Computed values

Calculations on SiC (Imm2) (at 10 GPa) with r2SCAN yield a longest distance from C to its first shell of neighbours of 1.596 Å and a change in volume of -4.360 %.